| compound | symmetry | system | functional | remark | result |
|---|---|---|---|---|---|
| polar orthorhombic hafnium dioxide | Pca2_1, orthorhombic | Sc_{Hf}-Zr_{Hf} associate, charge 0, spin 1/2, about C1 symmetry, nucleus: O with 3 Hf at 2.02 to 2.21 Å, 2.59 Å from the atom with the most spin | HSE06 | the electron may be partly the host's own | isotropic hyperfine parameter a for ¹⁷O -12.9 MHz; ¹⁷O dipolar hyperfine coupling T (A∥ = a_iso + 2T) -13.4 MHz; electric quadrupole interaction constant eQV_zz/h of O-17 2.06 MHz; asymmetry parameter η 0.66; Voronoi spin population of the atom 0.076 electrons; local s-channel spin population (PAW-sphere projection) 0.002 electrons |
| α-cristobalite SiO2(101) with 4.9 single silanols per nm² | - | band of the wag of CH2 bonded to C and Si (mixed with the rock of CH3 bonded to C; one mode per cell) at the reacting site after the step O-H* + Si(nPr)Cl3 → O-Si(nPr)Cl2* + HCl, 1.6 nm² cell | PBEsol | not checked against measurements; the product may have lower forms; rough, from few k-points | infrared band strength per cell, summed over the two in-plane axes 6.8 km/mol |